Computed values

An O atom (bonded to 2 In and 2 Ga; 3.00 Å from the defect) at interstitial H (charge -1; as H on metal; nearest metals In at 1.8 Å, Ga at 2.5 Å, Ga at 2.8 Å, Ga at 2.9 Å and Ga at 3.0 Å) in amorphous In-Ga oxide (In:Ga = 2:1) was studied in r2SCAN (remark: not checked against measurements; a learned potential made the glass; usually not the lowest form at this charge; includes a lasting rearrangement of the glass; without the cell's charged background, about 0.2 eV higher per unit of positive charge; with the core hole its sign may differ), where its O 1s BE shift (initial state only) vs. mean O BE of the defect-free film equals 0.91 eV and its O 1s binding energy shift without final-state effects, relative to the same atom in the absence of the defect equals 0.04 eV.
Within BEEF-vdW on rescaled rev-vdW-DF2 geometries, Mg substituting for one Al atom in the outermost atomic layer of Al-terminated NiAl(100) (remark: the same calculation in rev-vdW-DF2 missed its lab check on pure metals) is found to have a segregation energy ΔE_seg referenced to a like site 5.7 Å beneath the surface (negative values favour this site) of -1.20 eV.
Within HSE06-D3(BJ)//r2SCAN+rVV10 with a ωB97M-V cluster correction, the etch step (*O)2SiF2 + H(g) → (*O)SiHF2 + *O• (H• breaking the Si-O back bond, from the Si side; once the site has reacted with 1 HF) on amorphous SiO2 with a surface OH density of 4.1 nm⁻² (at a site with one Si that starts bonded to F at 1.57, F at 1.58, O at 1.60 and O at 1.61 Å, whose 1.61 Å bond breaks, 1.45 nm² cell) (remark: not checked against measurements; one patch of a glass that a learned potential made; one site of one small amorphous model; the surface is metastable, as it has a lower form) is found to have an adsorption energy E_ads before reaction (negative = exothermic) of -0.03 eV.
Within HISS + one-dimensional multiphonon theory with HSE06 coupling, a Si-on-C antisite next to an O interstitial defect in 4H-SiC (on the quasi-cubic site of C, net spin 1 μB at charge +1 and 0 μB at charge 0) (remark: one charge is never the lowest (negative U); other routes probably dominate; such values missed their lab check badly, and real capture can be far faster) is found to have a direct NMP electron capture cross section, 300 K, charge state +1 of 1.6e-19 cm².
An O atom (bonded to 1 Ga and 2 Zn; to 1 Ga and 3 Zn without the defect; 1.58 Å from the defect) at an O vacancy holding two H (charge +2; as one H on metal and a hydroxyl; the missing O was bonded to 1 Ga and 3 Zn; nearest metals Zn at 1.7 Å, Zn at 2.0 Å, Zn at 2.9 Å, Ga at 3.0 Å and Zn at 3.1 Å) in amorphous Ga-Zn-O with Ga:Zn = 1:2 was studied in LAK on r2SCAN geometries (remark: such values missed their lab check; a learned potential made the glass; includes a lasting rearrangement of the glass), where its ¹⁷O quadrupole coupling C_Q (eQV_zz/h) equals -2.80 MHz.
An Y-for-Hf substitution in HfZrO4 (space group #7) (polar orthorhombic phase, Hf and Zr in alternate (001) planes, charge 0, spin 1/2, about C1 symmetry, nucleus: O with 1 Hf at 2.02 Å, 1 Zr at 2.14 Å and 1 Y at 2.43 Å, 2.36 Å from the atom with the most spin) was studied in r2SCAN on HSE06 geometries (remark: a lower, rearranged state exists; the defect's images may have set the spin's place), where its C_Q(¹⁷O) equals -5.08 MHz and its ∫(ρ↑ − ρ↓) dV over the atom's Voronoi cell equals 0.326 electrons.
Within HISS, a Ga dangling bond (backed by three N) with added O near the interface of Si3N4 on the polar faces of GaN (0.6 Å into the GaN from interface 1, the Ga face, (0001), of GaN against Si3N4) (remark: one site in one model; a lower structure may be missing; the passivant also bonds to other atoms; the defect moves or rebonds away from this site; the same calculation in HSE06 missed its lab check) is found to have an energy of the +1/-1 transition level relative to the valence-band edge of GaN of 1.34 eV.
the reaction Mo(CH2CHCH2)Cp(CO)2* → Mo(CH2CHCH2)(CO)2* + (Cp)* on Mo(321) precovered with 1.8 CH2CHCH2 per nm² (1.67 nm² cell) was studied in optB88-vdW//rev-vdW-DF2 (remark: the same calculation in rev-vdW-DF2 missed its lab check on clean surfaces' barriers; the layer rearranges into a higher form than its reference, and a lower one may exist; the search may have missed a lower arrangement of the layer), where its E_a,app (from the gas-phase reactant) equals -4.07 eV and its change in apparent activation energy relative to the clean surface, both measured from the gas phase equals 0.59 eV.